First-principles data

Q: What does r2SCAN on HSE06 geometries give for a Ti substitutional on Ge in α-quartz germanium(IV) oxide (charge +1, spin 1/2, about C1 symmetry, nucleus: Ge with 4 O at 1.73 to 1.75 Å, 3.64 Å from the atom with the most spin) (remark: a lower, rearranged state exists; the isotropic part lacks core polarization)?
A: The isotropic ⁷³Ge hyperfine constant is 1.54 MHz and the ⁷³Ge dipolar hyperfine constant T (A∥ = a_iso + 2T) is -0.06 MHz.

Task: estimate the PBEsol on HSE06 geometries result for Au on Si's site in zinc-blende SiGe (space group F-43m) (an ordered alloy, charge 0, spin 1/2, about Cs symmetry, nucleus: Ge with 3 Si at 2.38 to 2.41 Å and 1 Au at 2.51 Å, with the most spin, mean of 2 alike) (remark: not the lowest state that a search found; the ground state is unsure; sensitive to the k-mesh; rough, as it's sensitive to the k-mesh; the isotropic part lacks core polarization).
Answer: isotropic ⁷³Ge hyperfine constant -24.7 MHz and ⁷³Ge dipolar hyperfine constant T (A∥ = a_iso + 2T) -6.97 MHz